Crystal, Symmetry, System, Functional, Remark, Result
Cl-passivated Si(001)-2×1, -, "band of the symmetric Ge-H stretch of GeH3 bonded to Ge (one mode per cell) at the reacting site after the step GeH4(g) + Cl* → GeH3* + HCl(g) (at a surface Ge atom next to Si), 2.4 nm² surface cell", rev-vdW-DF2, the product may have lower forms, harmonic frequency 2079 1/cm
"hydroxylated α-cristobalite SiO2(101) (single silanols, 4.9 OH/nm²)", -, "band of the O-H stretch of OH bonded to Hf (the highest in wavenumber of 3 such; one mode per cell) at the reacting site before the step Hf-O-H* + SiCl4 → Hf-O-SiCl3* + HCl (earlier: HfCl4 binds at O-H and loses Cl as HCl, then H2O replaces the grafted group's Cl with OH, releasing HCl (three times)), 1.6 nm² surface cell", r²SCAN+rVV10, such values missed their lab check in r2SCAN+rVV10, "harmonic frequency 3928 1/cm; anharmonic wavenumber estimated from a Morse potential 3743 1/cm; harmonic freq. (deuterated, H → D) 2864 1/cm"
a-Si3N4 with NH2 and NH surface densities of 4.3 and 4.3 nm⁻², -, "band of the rock of NH2 bonded to Si (the lower in wavenumber of 2 such; 4 modes per cell), 1.2 nm² surface cell", DFT-PBEsol, "such values missed their lab check in r2SCAN+rVV10; one small patch, and a learned potential made the glass", intensity-weighted mean harmonic frequency 858 1/cm
monoclinic hafnium(IV) oxide, P21/c, "In-C pair (In_Hf–C_O), charge 0, at a 3-fold site of O, C1 symmetry, local vibrational mode: the only one, mainly a stretch of O-C", RPBE at r²SCAN's lattice, "its lab check passed, but had no case like this", harmonic vibrational frequency 905 1/cm